Computed values

Task: estimate the r²SCAN result for VCr2Mn in I4/mmm.
Answer: magnetization M 0.03 μB/atom

Task: estimate the r2SCAN+U result for Cs2Cu3ZrF12 in P21/m.
Answer: magnetization M 0.00 μB/atom

Task: estimate the r2SCAN+U result for CsCuFeF6 in P-1.
Answer: magnetization M 0.00 μB/atom

Task: estimate the r2SCAN+rVV10 result for CoGeOS in P21/m.
Answer: magnetization M 0.00 μB/atom

Q: What does r²SCAN give for Tl2Pb2NpO6 in C2/m?
A: The magnetization M is 0.09 μB/atom.

Q: What does r2SCAN+U give for Sr2BiCoO6 in I4/m?
A: The magnetization M is 0.00 μB/atom.

Task: estimate the r²SCAN result for FeRu in P4/mmm.
Answer: magnetization M 0.00 μB/atom

Q: What does r2SCAN+rVV10 give for Ba6AuP2 in C2/m?
A: The magnetization M is 0.00 μB/atom.

Task: estimate the r²SCAN result for Th6Cd23 in Fm-3m.
Answer: magnetization M 0.07 μB/atom

Q: What does r²SCAN give for Y2Co5B2 in Cmcm?
A: The magnetization M is 0.20 μB/atom.

Task: estimate the r²SCAN result for Eu2SiS4 in P21/m.
Answer: magnetization M 2.00 μB/atom

Q: What does r2SCAN+rVV10 give for K4Tl3Br8 in C2/m?
A: The magnetization M is 0.02 μB/atom.

Q: What does r²SCAN give for HfCoGe in Pnma?
A: The magnetization M is 0.31 μB/atom.

Task: estimate the r²SCAN result for Ba3SrGa in P42/mnm.
Answer: magnetization M 0.00 μB/atom

Q: What does r2SCAN+U give for Ba3PuO6 in P21/c?
A: The magnetization M is 0.00 μB/atom.

Task: estimate the r2SCAN+rVV10 result for TlCdPuTe3 in Cmcm.
Answer: magnetization M 0.83 μB/atom

Q: What does r2SCAN+U give for Li4CrPaO6 in C2?
A: The magnetization M is 0.00 μB/atom.

Q: What does r²SCAN give for TiAl in Pnma?
A: The magnetization M is 0.00 μB/atom.

Q: What does r²SCAN give for Fr3Pb4F12 in Im-3m?
A: The magnetization M is 0.00 μB/atom.

Task: estimate the r²SCAN result for Cs2LiCr(CN)6 in P21/c.
Answer: magnetization M 0.00 μB/atom

Task: estimate the r²SCAN result for Fe2Pd8Pt in C2/m.
Answer: magnetization M 0.89 μB/atom

Q: What does r²SCAN give for Ti6VAl5 in P2/m?
A: The magnetization M is 0.00 μB/atom.

Task: estimate the r2SCAN+U result for Cu3In2(PO4)4 in P21/c.
Answer: magnetization M 0.00 μB/atom

Q: What does r²SCAN give for Ti2Co2Ir2ZnIn in P-4m2?
A: The magnetization M is 0.00 μB/atom.

Q: What does r2SCAN+rVV10 give for CuRe2O8·4H2O in P-1?
A: The magnetization M is 0.04 μB/atom.

Task: estimate the r²SCAN result for Zr3Co8Zn in R3m.
Answer: magnetization M 0.78 μB/atom

Q: What does r²SCAN give for KNp(AsO4)2 in C2/m?
A: The magnetization M is 0.17 μB/atom.

Task: estimate the r²SCAN result for ScZrTiIn in P4/nmm.
Answer: magnetization M 0.00 μB/atom

Q: What does r2SCAN+U+rVV10 give for Cs2CuBr4 in Pnma?
A: The magnetization M is 0.00 μB/atom.

Task: estimate the r2SCAN+U result for Lu2MgFeO6 in P-1.
Answer: magnetization M 0.00 μB/atom

Q: What does r2SCAN+rVV10 give for RbAgNbBr6 in P-31c?
A: The magnetization M is 0.11 μB/atom.

Q: What does r²SCAN give for ScHf4TaGe4 in P4/m?
A: The magnetization M is 0.07 μB/atom.